Within r2SCAN meta-GGA, niobium zirconium oxide (Nb3ZrO8) (Cmmm) (+3.6% biaxial strain in the (010) plane, other dimensions held) is found to have a mean nearest-neighbor separation of 2.206 angstrom, a minimum first-shell distance around Zr of 2.238 angstrom and a distance from zirconium to the furthest atom in its first coordination sphere of 2.258 angstrom. Within DFT (PBE), ordered W0.5Mo0.5 (Cmmm) (-1.5% biaxial strain in the (010) plane) is found to have a wavenumber of the lowest-lying optical phonon at the Brillouin zone centre (negative if imaginary) of 153.3 cm⁻¹. Within r²SCAN+D3(BJ), GeTiO4 (P63mc) is found to have a theoretical E_gap of 4.87 eV. Within DFT (PBEsol), ordered PbSe0.75Te0.25 (C2/m) (-0.75% biaxial strain in the (100) plane) is found to have a distance from selenium to the furthest atom in its first coordination sphere of 3.083 angstrom and a strain along the (100) plane normal of 0.826 %.